{"formula": "Al4P3As", "sg": "Cm", "case": "-3.6% uniaxial strain along [010], other dimensions held", "xc": "HSE06@PBE", "calculated minimum vertical band gap [eV]": 2.102}
{"formula": "Re₂YSiC", "sg": "No. 63", "xc": "r²SCAN", "cell length a [Å]": 3.945, "unit cell dimension b [Å]": 10.86, "length of lattice vector c [Å]": 7.256, "volumetric mass density [g/cc]": 10.71, "mean nearest-neighbor separation [Å]": 2.202, "shortest Si–neighbor distance in the first coordination shell [Å]": 2.466}
{"formula": "BiBaO₂Cl", "sg": "No. 63", "case": "-2% equibiaxial strain in (001)", "xc": "PET-OMat-S (machine-learned potential)", "energy difference ΔE with respect to the unstrained lattice [meV atom⁻¹]": 4.542, "average in-plane normal stress (+ tensile, − compressive) [GPa]": -1.609}
{"formula": "RbNiBiF6", "sg": "Imma", "xc": "PBE+U", "cell length a [Å]": 7.765, "unit cell dimension b [Å]": 8.302, "length of lattice vector c [Å]": 10.79}
{"formula": "Fe2GaO4", "sg": "Imma", "case": "+1% biaxial strain in the (100) plane", "xc": "PBEsol", "remark": "doubtful", "electronic DOS in a window of about ±0.4 eV centered on the Fermi energy [states/eV per atom]": 0.508, "spin polarization P close to the Fermi level [%]": 8.07}
{"formula": "SnCdAu₂Li₄", "sg": "No. 160", "xc": "PBEsol", "ΔH_f [eV per atom]": -0.5}
{"formula": "InCuAgAu₃", "sg": "No. 187", "case": "at 2.5 GPa", "xc": "vdW-DF", "mean atomic volume [Å3/atom]": 19}
{"formula": "Ta2W3MoC6", "sg": "Cm", "xc": "PET-OMat-S (machine-learned potential)", "Hill shear modulus [GPa]": 213.1, "Young's modulus (Voigt–Reuss–Hill average) [GPa]": 527.9, "Poisson's ratio (Voigt–Reuss–Hill average)": 0.238, "longitudinal sound speed in the polycrystalline material [km/s]": 6.707, "polycrystalline shear wave velocity [km/s]": 3.930, "elastic Debye temperature θ_D [K]": 586.1}
{"formula": "Ni₄GeSi₃", "sg": "No. 6", "xc": "SevenNet-0 (machine-learned potential)", "ΔH_f [eV per atom]": -0.5}
{"formula": "Al₂RhCo", "sg": "No. 123", "xc": "PBEsol", "electronic DOS in a window of about ±0.2 eV centered on the Fermi energy [states/eV per atom]": 0.352, "mean magnitude of the group velocity on the Fermi surface [10⁵ m/s]": 3.842, "orientationally averaged unscreened plasma frequency [eV]": 4.241, "free-carrier plasma energy in the ab plane [eV]": 4.230, "Drude ħω_p (c-axis component) [eV]": 4.263, "direction-averaged resistivity scaling figure of merit (ρ_0λ) [10⁻¹⁶ Ω m²]": 17.28}
{"formula": "CsCl (cesium chloride)", "sg": "No. 221", "case": "-3% equibiaxial strain in (110)", "xc": "LDA", "lowest optical phonon frequency at Γ (imaginary shown as negative) [cm⁻¹]": 105.2, "average ε_∞": 3.244, "measured": "unstrained CsCl (CsCl type, Pm-3m): electronic permittivity = 2.6 (infrared reflectivity oscillator fit)"}
{"formula": "InNaH₄", "sg": "No. 166", "xc": "PBEsol+D3(BJ)", "mean atomic volume [Å3/atom]": 11}
{"formula": "AuCo₂Li₃O₆", "sg": "No. 12", "case": "in the Li₃Co₂CuO₆ lattice", "xc": "PBEsol", "mean nearest-neighbor separation [Å]": 1.904, "average of the 6 shortest interatomic distances from the Au site [Å]": 2.158}
{"formula": "ZnPbSe₂", "sg": "No. 187", "case": "at 0.5 GPa", "xc": "LDA", "remark": "doubtful: the gap is so narrow that the bands may be crossed or inverted", "calculated minimum vertical band gap [eV]": 0.140}
{"formula": "Ni3In2S2", "sg": "R-3m", "case": "+3% uniaxial strain along [0001], other dimensions held", "xc": "PBE", "mean nearest-neighbor separation [Å]": 2.345, "shortest S–neighbor distance in the first coordination shell [Å]": 2.176, "longest S–X distance (X = first-shell neighbor) [Å]": 2.176}
{"formula": "AlB₃P₄", "sg": "No. 25", "xc": "r2SCAN+D3(BJ)", "calculated minimum vertical band gap [eV]": 0.564}
{"formula": "MnPd₂Co₂", "sg": "No. 160", "case": "+1.2% equibiaxial strain in (0001)", "xc": "PBEsol", "perpendicular strain ε_⊥ along the (0001) normal [%]": -0.849}
{"formula": "Al₂PAs", "sg": "No. 160", "case": "at 4 GPa", "xc": "PBE", "harmonic mean of the directional hole effective masses [m_0]": 0.293}
{"formula": "Ni₇Pd₂Fe₂Mn", "sg": "No. 99", "case": "-1% equibiaxial strain in (001)", "xc": "PBEsol", "perpendicular strain ε_⊥ along the (001) normal [%]": 1.190}
{"formula": "6H-silicon carbide", "xc": "HSE06", "calculated minimum vertical band gap [eV]": 4.146, "measured": "SiC (3C, F-43m): smallest direct gap = 6.0 eV (298 K)"}
{"formula": "Cd2Bi2Te5", "sg": "P-3m1", "case": "+0.75% uniaxial strain along [1-100]", "xc": "LDA", "calculated bandgap energy [eV]": 0.0}
{"formula": "Mn2FeCo9", "sg": "P4/mmm", "xc": "WC", "remark": "doubtful: it includes the strain energy of another functional's geometry", "ΔH_f [eV per atom]": 0.1}
{"formula": "SiGe₇", "sg": "No. 25", "case": "+0.5% equibiaxial strain in (001)", "xc": "mBJ", "calculated bandgap energy [eV]": 0.5}
{"formula": "Cu3MnSb2", "sg": "P4mm", "xc": "MACE-MPA-0 (machine-learned potential)", "lowest optical phonon frequency at Γ (imaginary shown as negative) [cm⁻¹]": 67.89}